PBEsol ΔSCF on HSE06 geometries predicts that an Al atom (bonded to 3 N at 1.88 to 1.90 Å; 1.9 Å from the defect's centre; 3.6 Å into the Al0.25Ga0.75N from the interface at the N face (000-1) of GaN) at an N vacancy (charge 0; spin moment 1 μB; 4.1 Å into the Al0.25Ga0.75N from the interface at the N face (000-1) of GaN) in a stack of pseudomorphic Al0.25Ga0.75N/GaN(0001) (remark: atoms' shifts narrowly missed their lab check; one small model of the interface; the alloy is an ordered stand-in; the frozen core made Al's shifts 12% off in test molecules) has an initial-state term of the Al 2p XPS chemical shift, measured from the mean peak position within the Al0.25Ga0.75N layer of the defect-free model of 0.63 eV.